[PBEsol] Sc5Pd4Al, (101) film, about 10 Å thick ({510} on the underlying cubic axes), with Au for the outermost Pd: E_vac − EF = 3.80 eV
[PBEsol] hexagonal Pd2InSb (space group P-6m2), Ga-for-In substitution (GaIn), site fraction 1/8: mean density of states in a window of roughly ±0.4 eV centred on EF = 0.472 states/eV per atom
[rVV10] monoclinic PtPd3Se8 (space group C2/m), nanosheet, thickness 1 layer: computed band gap Eg = 0.62 eV
[EAM (force field)] tetragonal Ti4Ag3 (space group I4/mmm): elastic stiffness coefficient c44 = 47.83 GPa, Hill-averaged Poisson ratio = 0.358, speed of sound (longitudinal, polycrystalline) = 4.442 km/s, transverse elastic wave velocity in the polycrystal = 2.086 km/s, Debye characteristic temperature from elastic data = 267.8 K
[PBEsol] cubic Cr2CoGe (space group F-43m), (1 1 0) slab, film thickness 6.0 Å (remark: doubtful: the result may have an error that comes from the set-up or the analysis): spin polarization near EF = -52.98 %
[HSE06] monoclinic Ba8Au2P (space group C2/m), (1 0 0) slab, film thickness 6.6 Å: mean density of states in a window of roughly ±0.2 eV centred on EF = 1.121 states/eV per atom
[r²SCAN] tetragonal Au2ZnAt4 (space group I-42m), (1 0 1) slab, film thickness 17.1 Å: conduction band minimum below the vacuum level = 4.14 eV
[MACE-MPA-0 (machine-learned potential)] hexagonal Ti2FeAl3 (space group P63/mmc), (10-10) slab, film thickness 4.4 Å: surface energy σ = 1.60 J/m²
[PBEsol] triclinic NaPSe3 (space group P-1): Debye characteristic temperature from elastic data = 132.6 K
[PBEsol] rhombohedral FeCu2Al4 (space group R-3m), (0001) slab, film thickness 6.6 Å: surface energy σ = 1.60 J/m²
[PBEsol] orthorhombic BaMgCdPAs (space group Cmc21): volume per atom = 24.5 Å³ per atom
[HSE06] MgRh2Ni (space group I-4m2), neutral Mg-on-Ni antisite, 32-atom cell, from the pure elements (remark: doubtful: it includes the strain energy of another functional's geometry): E_form = -0.42 eV